Simulation summary

crystal; system; theory; remark; log10 of the forward rate constant in s⁻¹ (200 °C); log10 of the forward rate constant in s⁻¹ (300 °C); log10 of the forward rate constant in s⁻¹ (400 °C); log10 of the backward rate constant in s⁻¹ (300 °C, per site at unit coverages)
HCOOH* decomposition to COOH* and H* on the (111) face of rhodium carrying 1.9 acetylacetonate groups per square nanometer; 1.57 nm² cell, acac: acetylacetonate; harmonic transition-state theory on rev-vdW-DF2; this method missed its lab check on clean surfaces' barriers; 9.5; 10.0; 10.4; 3.0
dissociation step *CCCH2CC(O)O → *CCH2CC(O)O + *C on the (100) facet of Ir; -; harmonic transition-state theory on optB88-vdW//rev-vdW-DF2; the same calculation in rev-vdW-DF2 missed its lab check on barriers; 4.1; 5.7; 6.8; 0.6